r2SCAN meta-GGA run on Ta3TiMn8Ga4 in Pm-3m (remark: doubtful) finished: average volume per atom = 14.5 Å^3/atom
PET-OMAD-S (machine-learned potential) run on Cu3Pt3Hf2 in Pmmm, pressurized to 6 GPa finished: average volume per atom = 14.5 Å^3/atom
r2SCAN meta-GGA run on ordered Hf2Pt2Al0.5In0.5Sb in I-4 finished: average volume per atom = 20.8 Å^3/atom
DFT (PBEsol) run on Y4SnTe4 in C2/m finished: average volume per atom = 31.3 Å^3/atom
rev-vdW-DF2 run on HgPb2O2Cl2 in C2/m, under biaxial strain of +1.2% in the (010) plane finished: average volume per atom = 22.2 Å^3/atom
DFT (PBEsol) run on ordered Ta0.5Nb0.5N in Imm2, under biaxial strain of -3% in the (001) plane finished: average volume per atom = 10.2 Å^3/atom
r2SCAN meta-GGA run on pyrochlore Zr2Y2O7, uniaxially strained by +1.2% along [001] finished: average volume per atom = 13.2 Å^3/atom
LAK run on β′-AlNi2Ti, under biaxial strain of +1.6% in the (001) plane finished: average volume per atom = 13.1 Å^3/atom